DFT results

DFT-LDA predicts that AlCu4Sc5 (P4/mmm) (remark: doubtful: it includes the strain energy of another functional's geometry) has an energy of formation of -0.3 eV/atom.